[optB86b-vdW on r2SCAN geometries] TiSi2 (Fddd), dissolved Fe, rich limits set by the pure elements or spontaneous vacancies, ignoring other compounds (remark: not checked against measurements): equilibrium activation energy of diffusion as an interstitial, from its most stable site (Ti-rich) = 2.09 eV, equilibrium activation energy of diffusion as an interstitial, from its most stable site (Si-rich) = 2.92 eV
[r²SCAN] WSi₂ (tungsten disilicide) (I4/mmm), In in solid solution, chemical potentials bounded by the elemental phases or spontaneous vacancy formation, competing compounds not considered (remark: not checked against measurements; may not be converged with the cell's size; a lower, disordered structure isn't counted; this route is in doubt): equilibrium activation energy of diffusion as an interstitial, from its most stable site (W-rich) = 8.54 eV, equilibrium activation energy of diffusion as an interstitial, from its most stable site (Si-rich) = 8.07 eV